Computed values

## NbZnF6 [R-3]
DFT (r2SCAN) results
lattice parameter along the a axis: 5.121 Å
lattice constant c: 14.16 Å
calculated density: 4.218 g/cm³
avg. NN distance rNN: 1.987 Å
minimum atomic pair distance r_min: 1.982 Å

## ZnRu5Hf4 [P4/mmm], neutral Ru vacancy defect (14-fold site), vs. pure elements, 40 atoms/cell
PET-OMat-S (machine-learned potential) results
ΔEf: 2.48 eV

## NbTi5C3 [C2/m], Ag on the Ti site (site 2 of 4), 1 out of 20
DFT (r2SCAN) results
D(E) averaged from about 0.4 eV below to about 0.4 eV above EF: 0.588 states/eV per atom

## EuLi2GeS4 (100) [I-42m], thickness t = 13.0 Å
HISS results
largest local spin magnetic moment μ_spin: 6.943 μB

## PtRh3 [P63/mmc], neutral Rh antisite on the Pt site, 24-atom host supercell
DFT (r2SCAN) results
mean radial displacement of the defect's first coordination shell (positive outward): -0.018 Å
largest displacement of a host atom: 0.022 Å

## ZnIr4Ca2Ge3 [C222], Si on the Ge site (5-fold site), 1 out of 9
hybrid DFT (HSE06) results
D(E) averaged from about 0.4 eV below to about 0.4 eV above EF: 0.285 states/eV per atom

## Al4Ga4NP7 [Cm], neutral P vacancy defect (site 3 of 7), 32-atom host supercell
DFT (LDA) results
remark: doubtful
total spin moment per cell: 0.000 μB
largest local spin magnetic moment μ_spin: 0.000 μB

## H4CuBO4Cl [P4/n], Al on the B site, 1 out of 4
SevenNet-0 (machine-learned potential) results
substitutional energy: -1.20 eV

## CsCl2 (110) [I4/mmm], thickness t = 10.0 Å
r2SCAN+SOC results
surface energy: 0.10 J/m2

## Ni3MgF8 [R-3m], freestanding sheet, 2L
vdW-DF results
E_vac − E_VBM: 7.38 eV

## HfCs2Cl4Br2 [C2/m]
hybrid DFT (HSE06) results
theoretical band gap: 5.04 eV

## ordered TiTa0.5Nb0.5N2 (100) [I4/mmm], thickness t = 6.5 Å
MACE-MPA-0 (machine-learned potential) results
surface energy: 1.11 J/m2

## SrCa2Mg9 [R-3m], neutral Mg vacancy (site 3 of 3), 48-atom cell
hybrid DFT (HSE06) results
D(E) averaged from about 0.4 eV below to about 0.4 eV above EF: 0.516 states/eV per atom

## Hf3S5Te [P31m], freestanding sheet, 1 monolayer
HSE06+D3 results
theoretical Eg^dir: 2.205 eV

## Mn5Si3-type Y5Si3, Mn on the Si site, 1 out of 12
SevenNet-l3i5 (machine-learned potential) results
substitutional energy: 2.45 eV

## In2IrLa (001) [Cmcm], thickness t = 8.1 Å
r2SCAN-L results
E_vac − EF: 3.76 eV

## Cu2CrSe4 [P-42m], sheet, 2 layers
r2SCAN+rVV10 results
cleavage energy Ecl: 0.35 J/m2

## Ru2RhCo3 [P3m1], (11-20) surface, 5.2 Å film
DFT-PBEsol results
magnetic moment per atom: 0.88 μB/atom

## BiAg5Te6 [C2/m]
DFT (r2SCAN) results
V/N: 26.4 Å³ per atom

## NiMg2Si (10-10) [P63/mmc], thickness t = 3.5 Å
DFT-PBEsol results
E_vac − EF: 2.74 eV

## TaAuAl [P4/nmm], (001) surface, 8.7 Å film
TASK results
remark: doubtful
E_vac − EF: 3.95 eV

## Cu3SbTe4 [I-42m], neutral Cu vacancy defect (site 1 of 2), 40-atom host supercell
r2SCAN+SOC results
D(E) averaged from about 0.4 eV below to about 0.4 eV above EF: 0.343 states/eV per atom

## NbZrHf2N4 (100) [I-4m2], thickness t = 6.7 Å
PET-OMAD-S (machine-learned potential) results
surface energy: 1.30 J/m2

## TaTiSb [I4/mmm]
HISS results
theoretical band gap: 0.00 eV

## Ga3TiO6 [R3]
DFT (r2SCAN) results
V/N: 10.0 Å³ per atom

## In4CdAs4Se [R3m]
hybrid DFT (HSE06) results
E_form: -0.43 eV atom⁻¹

## Pt2SbSe3 [P-3]
SG4 results
D(E) averaged from about 0.4 eV below to about 0.4 eV above EF: 0.379 states/eV per atom

## cesium hexabromotungstate(IV) [Fm-3m]
DFT (r2SCAN) results
lattice parameter along the a axis: 10.77 Å
calculated density: 4.943 g/cm³
avg. NN distance rNN: 2.819 Å
minimum atomic pair distance r_min: 2.536 Å
measured: a = 10.7 Å (cubic)

## ordered MoS1.25Se0.25Te0.5 [Pm], Sb on the Te site (site 2 of 2), 1 out of 4
HSE06+D3(BJ) results
theoretical maximum gap around the Fermi energy: 0.626 eV
theoretical energy separation between the highest filled and lowest empty states: 0.000 eV

## Zn3Rh2Ca4 (100) [C2/m], thickness t = 14.5 Å
SG4 results
E_vac − EF: 2.40 eV

## Cu2ZnSnS4 [I-42m], Hf substituting for Sn, 1 in 4
hybrid DFT (HSE06) results
substitutional energy: -2.90 eV

## Ti4SiC2S [P-6m2], neutral Si vacancy defect, vs. pure elements, 32 atoms/cell
DFT (r2SCAN) results
ΔEf: 1.93 eV